Computed values

Q: What does DFT-LDA give for ZrVS2Se2 in C2/m?
A: The magnetic moment per atom is 0.2 Bohr magnetons per atom.

Q: What does OFR2 give for Ag4Sr2Si3 in I-4m2?
A: The computed E_gap is 0.0 eV.

Task: estimate the DFT (PBE) result for Mn5Ho2C4 in Fmmm (remark: 4f levels left out).
Answer: computed Eg sampled on the k-grid (possibly larger than the full-zone gap, set to 0 when less than 0.1 eV) 0.00 eV

Task: estimate the rVV10 result for C6H8N2O2Te in P21/c.
Answer: directional harmonic mean hole mass ⟨1/mh*⟩⁻¹ 4.995 m_0, isotropic shear modulus μ (Hill approximation) 5.41 GPa, modulus of elasticity (Hill average) 14.67 GPa and Poisson's ratio (Hill) 0.355

Task: estimate the HSE06 hybrid DFT result for Hg6Se5Te in P-3m1 (on the lattice of Sn6Se5Te).
Answer: computed E_gap 0.0 eV

Q: What does PBEsol+SOC give for Pd3Np in P6_3/mmc?
A: The density of states within about 0.4 eV of the Fermi energy is 1.552 states/eV per atom, the highest spin moment of any atom is 2.923 μ_B and the highest atom-resolved orbital moment mL in absolute value is 4.049 μ_B.
Measurements on Pd3Np (phase not stated) find an ordered moment of 2 μB (for Np).

Task: estimate the PET-OMat-S (machine-learned potential) result for Pd4InSn2Sb in I4/mmm (remark: without LO-TO splitting).
Answer: highest phonon wavenumber at q = 0 (without LO–TO splitting) 157 1/cm

Task: estimate the r2SCAN meta-GGA result for Al7Pd2Y3 in R-3m.
Answer: a 5.485 Å, lattice parameter c 25.96 Å, density 4.924 g/cm³, mean nearest-neighbour (NN) spacing 2.744 Å, minimum first-shell distance around Pd 2.568 Å and maximum distance from Pd to its first-shell neighbors 2.623 Å

Q: What does rVV10 give for C12H10I2CdN2O4 in P-1?
A: The computed E_gap is 1.4 eV.

Task: estimate the r²SCAN+D3(BJ) result for C20H14N4 in P-1 (pressure: 3 GPa).
Answer: a 5.418 Å, length of lattice vector b 7.469 Å, lattice parameter c 8.190 Å, density 1.642 g/cm³ and mean nearest-neighbour (NN) spacing 1.155 Å

Q: What does mBEEF give for Mn2Ga2Si in P-3m1 (no spin) (remark: doubtful: it includes the strain energy of another functional's geometry)?
A: The ΔE vs. FM start is 612.3 meV per Mn atom.

Task: estimate the r2SCAN meta-GGA result for Zr3PO in R-3 (R-3 ordering, 62% unlike pairs).
Answer: formation energy per atom -1.6 eV/atom